Calculated properties

A (11-20) film of MnSb (about 8 Å thick, with Pt for the outermost Mn) was studied in r2SCAN, where its net magnetization equals 0.76 μB/atom.
trigonal divanadium carbide (10-10) [P-3m1, no. 164] (7.5 Å film) was studied in PBEsol, where its work function Φ equals 3.32 eV.
Mo3WPt6Au6 [I4mm] was studied in PBEsol, where its density of states N(E) averaged over approximately E_F ± 0.4 eV equals 1.210 states/eV per atom, its spin polarization near E_F equals 7.49 % and its largest atomic spin magnetic moment equals 1.964 μ_B.
Within rev-vdW-DF2, monoclinic HfZrSe2Te2 [C2/m, no. 12] is found to have a B_0 of 29 GPa.
Bi substituting for Ge in GeSiN2O [Cm] (25% Bi) was studied in PBE, where its a equals 5.673 Å, its cell length b equals 9.396 Å, its lattice parameter c equals 5.099 Å, its average distance from the dopant site to its 4 nearest neighbors equals 2.185 Å and its volumetric strain based on volume per atom equals 3.637 %.
cubic Laves phase CaAl2 was studied in LDA (VWN), where its density of states N(E) averaged over approximately E_F ± 0.4 eV equals 0.526 states/eV per atom.
Br(Se) in trigonal Mo2SeTe3 [P3m1, no. 156] (1 in 4) was studied in r2SCAN+D3(BJ) (remark: doubtful), where its M_tot per cell equals 0.000 μ_B and its largest atomic spin magnetic moment equals 0.000 μ_B.
Within PBEsol, a (10-11) slab of trigonal AuAg2 intermetallic [P-3m1, no. 164] (9.6 Å film) is found to have a density of states N(E) averaged over approximately E_F ± 0.2 eV of 0.286 states/eV per atom.
Al(i)⁰ in trigonal Zr4Al2CN [P-3m1, no. 164] (32-atom cell, from the pure elements) was studied in PBEsol, where its formation energy E_f equals -0.35 eV.
Within HSE06@PBE, a two-dimensional (2D) nanosheet of rhombohedral InGaSeTe [R3m, no. 160] (1 layer) (remark: doubtful) is found to have an electron affinity χ of 4.43 eV.
Within r2SCAN, Ru(Ta) (6-fold site) in monoclinic magnesium titanium tantalum oxide MgTiTa2O8 [P2, no. 3] (1 in 4) is found to have a calculated HOMO-LUMO energy gap ΔE_HL of 1.153 eV.
Within AM05, a (001) slab of monoclinic Ni3Al4 intermetallic [C2/m, no. 12] (13.7 Å film) (remark: doubtful) is found to have a density of states N(E) averaged over approximately E_F ± 0.2 eV of 0.510 states/eV per atom.